{"formula": "NpSn3", "sg": "P4/mmm", "experiment": "NpSn3 (Pm-3m): ordered moment = 0.28 μB (for Np)", "xc": "DFT-PBEsol", "density of states within about 0.4 eV of the Fermi level [states/eV per atom]": 1.775, "largest spin moment on one atom [μB]": 3.664}
{"formula": "hexagonal Mn2MoN", "sg": "P-6m2, hexagonal", "xc": "DFT-r2SCAN", "computed band gap [eV]": 0.00}
{"formula": "trigonal Ba3SrPb2O6", "sg": "P-3m1, trigonal", "xc": "DFT-r2SCAN", "computed smallest direct gap [eV]": 3.090}
{"formula": "trigonal Li2TeCl6", "sg": "P-31m, trigonal", "case": "ordering with P-31m symmetry, 67% of pairs unlike", "xc": "DFT (LDA)", "volume [Å³/atom]": 21.0}